We ran rVV10 on B2NSb (space group P-6m2) and found that its ΔEf is 1.59 eV atom⁻¹.
When In2AgSn (space group P4/mmm) is calculated with DFT-PBEsol (remark: doubtful: it includes the strain energy of another functional's geometry), the ΔEf is 0.01 eV atom⁻¹.
We ran vdW-DF-C09 on In7GaTeSe7 (space group P3m1) and found that its ΔEf is -0.46 eV atom⁻¹.
We ran DFT-PBE on Pt4NiGe5 (space group P3m1) and found that its ΔEf is -0.32 eV atom⁻¹.
We ran DFT-PBEsol on trigonal ordered Sc0.5Al0.5N (space group P-3m1) and found that its ΔEf is -1.66 eV atom⁻¹.
When Ni4Co4CN (space group P4/mmm) is calculated with DFT-PBE (remark: doubtful: it includes the strain energy of another functional's geometry), the ΔEf is 0.20 eV atom⁻¹.
We ran revPBE on monoclinic Pb3Hf2SnO9 (space group Cm) (remark: doubtful: it includes the strain energy of another functional's geometry) and found that its ΔEf is -1.97 eV atom⁻¹.
We ran SevenNet-0 (machine-learned potential) on tetragonal SrCaSn2O6 (space group P4/mmm) and found that its ΔEf is -2.17 eV atom⁻¹.
When rhombohedral RhCo (space group R-3m) is calculated with PW91, the ΔEf is 0.08 eV atom⁻¹.
When Cr3Ru3P2 (space group Pm) is calculated with DFT-r2SCAN (remark: doubtful: it includes the strain energy of another functional's geometry), the ΔEf is 0.08 eV atom⁻¹.
We ran DFT-PBE on tetragonal NiMo (space group P4/mmm) and found that its ΔEf is 0.00 eV atom⁻¹.
We ran DFT-r2SCAN on Mg2STe (space group Cm) and found that its ΔEf is -1.30 eV atom⁻¹.
When trigonal In2Ga3AlN6 (space group P3m1) is calculated with DFT-r2SCAN, the ΔEf is -0.54 eV atom⁻¹.
We ran DFT-PBEsol on tetragonal KScSn2O6 (space group P4/mmm) and found that its ΔEf is -1.94 eV atom⁻¹.
We ran DFT-PBEsol on orthorhombic Sb2TiScO6 (space group Pmm2) and found that its ΔEf is -2.22 eV atom⁻¹.
When tetragonal Er2EuPt2 (space group P4/mbm) is calculated with PBE+U, the ΔEf is -0.95 eV atom⁻¹.
We ran DFT-PBEsol on YScAlN3 (space group I4mm) and found that its ΔEf is -1.55 eV atom⁻¹.
When CaHfNi2C2 (space group P-4m2) is calculated with PET-OMat-S (machine-learned potential), the ΔEf is -0.28 eV atom⁻¹.
We ran PET-OMat-S (machine-learned potential) on Co2Ni2SiGe (space group P3m1) and found that its ΔEf is -0.30 eV atom⁻¹.
We ran DFT-PBEsol on tetragonal ScNbSn4 (space group I422) and found that its ΔEf is -0.22 eV atom⁻¹.
We ran PBE+D3 on trigonal BeCd3Se2Te2 (space group P3m1) (remark: doubtful: it includes the strain energy of another functional's geometry) and found that its ΔEf is -0.40 eV atom⁻¹.
We ran SCAN on trigonal GaInAsN (space group P3m1) (remark: doubtful: it includes the strain energy of another functional's geometry) and found that its ΔEf is 0.17 eV atom⁻¹.
We ran PBEsol+D3 on cubic KRbInAgCl6 (space group F-43m) (remark: doubtful: it includes the strain energy of another functional's geometry) and found that its ΔEf is -1.62 eV atom⁻¹.
We ran DFT (LDA) on TaZrS4 (space group P2/m) (remark: doubtful: it includes the strain energy of another functional's geometry) and found that its ΔEf is -1.42 eV atom⁻¹.